Simulation summary

According to PBE, HgZn5S4Se2 (Cm, monoclinic) (+1% biaxial strain in the (001) plane) has a theoretical smallest direct gap of 0.807 eV.